Simulation summary

hydroxylated (001) surface of monoclinic HfO2 with 7.6 bridging OH groups per nm², surface Hf atom (bonded to 6 O, and to F of the adsorbate; 1.0 Å below the adsorbate-free surface's top heavy atom) beside reacted ClF3 (split into ClF2 (on Hf and O) and F (on Hf)), coverage 0.95 per nm² / PBEsol ΔSCF on r²SCAN+rVV10 geometries (remark: its lab check passed, but had no case like this; its calibration, in a metal, may not carry over; other products may be lower; less sure for a transition metal in a compound) / Hf 4f7/2 binding energy (referenced to the vacuum level of the adsorbate-free surface, calibrated to one measured line) 20.87 eV